CsRbNa2SeS (space group Imm2) by MS2 (remark: doubtful: it includes the strain energy of another functional's geometry) -> E_form -1.19 eV atom⁻¹
Mg4Sc3TiRh4Pt4 (space group P-42m, tetragonal) by HSE06 -> E_form -1.08 eV atom⁻¹